Q: What does PBE+D3 give for In8P6AsSb [Cm] (remark: doubtful: it includes the strain energy of another functional's geometry)?
A: The formation energy is -0.2 eV/atom.

Experiment gives YAlO3 (perovskite, Pnma) a formation enthalpy of -1813.4 kJ/mol (298 K).
Q: What does RPBE give for yttrium orthoaluminate (YAlO<sub>3</sub>) [R-3c]?
A: The formation energy is -3.1 eV/atom.

Q: What does DFT (PBEsol) give for intermetallic Ti<sub>2</sub>NbAl<sub>8</sub> [Cm] (remark: doubtful: it includes the strain energy of another functional's geometry)?
A: The formation energy is -0.4 eV/atom.

Task: estimate the MACE-MPA-0 (machine-learned potential) result for Hf<sub>3</sub>Se<sub>5</sub>Te [R3] (remark: doubtful: it includes the strain energy of another functional's geometry).
Answer: formation energy -1.3 eV/atom

Q: What does DFT (PBE) give for HfSiN2O [Cm]?
A: The formation energy is -1.8 eV/atom.

Task: estimate the SevenNet-0+D3(BJ) (machine-learned potential) result for Sn2SiGeO8 [Pmmm].
Answer: formation energy -1.9 eV/atom

Q: What does DFT-LDA give for Ta<sub>3</sub>Ge<sub>2</sub>Si<sub>4</sub> [C222] (remark: doubtful: it includes the strain energy of another functional's geometry)?
A: The formation energy is -0.4 eV/atom.

In experiments on Co2C (Pnnm), the formation enthalpy is 4 kcal/mol (orthorhombic, 298 K).
Q: What does MACE-MPA-0 (machine-learned potential) give for dicobalt carbide (Co<sub>2</sub>C) [Pnnm]?
A: The formation energy is 0.1 eV/atom.

Q: What does DFT (PBEsol) give for ZrHfGeSiO<sub>8</sub> [I-4]?
A: The formation energy is -3.0 eV/atom.

Q: What does DFT (r2SCAN) give for a sheet of TiSnSe4 [P2/m] (1 layer) (remark: doubtful: it includes the strain energy of another functional's geometry)?
A: The formation energy is -0.8 eV/atom.

Q: What does DFT (PBEsol) give for Li2PtGa [F-43m]?
A: The formation energy is -0.6 eV/atom.

Task: estimate the PBE+D3(BJ) result for TaAsCl [R3m].
Answer: formation energy -0.5 eV/atom

Q: What does PET-OMat-S (machine-learned potential) give for tantalum tungsten molybdenum phosphide (TaWMoP<sub>3</sub>) [Amm2]?
A: The formation energy is -0.7 eV/atom.

Task: estimate the WC result for scandium gallium bismuth oxide (ScGaBi<sub>2</sub>O<sub>6</sub>) [R3].
Answer: formation energy -2.0 eV/atom

Q: What does r2SCAN+rVV10 give for Ti4C3N [Pm-3m]?
A: The formation energy is -1.3 eV/atom.

Q: What does DFT (r2SCAN) give for Ni<sub>2</sub>CeSiGe [I4mm] (remark: doubtful: it includes the strain energy of another functional's geometry)?
A: The formation energy is -0.7 eV/atom.